Calculated properties

monoclinic TaSe3 (001) contact to cubic InP (110) | r2SCAN+rVV10 with HSE06 band edges (remark: this method failed a lab check: a barrier's change between two metals on one substrate) | n-type Schottky barrier height 0.25 eV | p-type Schottky barrier height 1.13 eV
Cd2SeTe (001) contacted by Yb3Si5 | r2SCAN with HSE06 band edges (remark: this method failed a lab check: a barrier's change between two contacts on one III–V crystal; this method failed a lab check: a barrier's change between two nitrides or other such compounds on Si or Ge) | n-type Schottky barrier height -0.53 eV | p-type Schottky barrier height 1.63 eV